A Zn atom (with a share of the trapped electrons; neighbours O at 1.93, 1.99 and 2.15 Å; nearest metal Zn at 2.36 Å; 2.96 Å from the defect) at interstitial H (charge -1; as a hydroxyl; nearest metals Zn at 2.2 Å, Zn at 2.5 Å, Zn at 2.6 Å, In at 2.8 Å and In at 2.9 Å) in In-Zn-O in the amorphous phase (In:Zn at. ratio 1:2) was studied in LAK ΔSCF on r2SCAN geometries (remark: not checked against measurements; a learned potential made the glass; it may ionize in a larger cell; metals trap two of the electrons, and in HSE06 such forms are almost never as stable as charge +1; without the cell's charged background, about 0.2 eV higher per unit of positive charge), where its zinc 2p core-level binding energy minus its mean value in the film without defects equals -0.89 eV.